Computed values

[TASK] interstitial hydrogen close to the interface of amorphous Al2O3 with the (001) face of In2O3 in the bixbyite structure, distance to interface 2 = 0.6 Å, in a-Al2O3, CN(O) = 1 at q = +1, CN(Al) = 2 at q = -1 (remark: one site in one model; a metastable level in HSE06; its depth differs with its charge; the same calculation in HSE06 missed its lab check): 0/-1 transition level above the VBM of bixbyite In2O3 = 1.44 eV